(2×1) reconstruction of clean Si(001), band of the wag of SiH2 bonded to Ge and Si (mixed with the twist of SiH2 bonded to Ge and Si; one mode per cell) at the reacting site after the step Si2H6(g) → Si2H5* + H* (at the two atoms of one dimer (bare Si and bare Ge)), 2.4 nm² cell / rev-vdW-DF2 (remark: not checked against measurements; the product may have lower forms) / infrared intensity I_⊥ (per cell, field perpendicular to the surface plane): 2.9 km/mol
amorphous SiO2 with a surface OH density of 4.1 nm⁻², band of the O-H stretch of hydrogen-bonded OH bonded to Si (the 3rd highest in wavenumber of 3 such; one mode per cell) at the reacting site before the step O-H* + HfCl4 → O-HfCl3* + HCl, 1.5 nm² cell / r2SCAN+rVV10 (remark: not checked against measurements; one small patch, and a learned potential made the glass) / infrared intensity I_⊥ (per cell, field perpendicular to the surface plane): 31 km/mol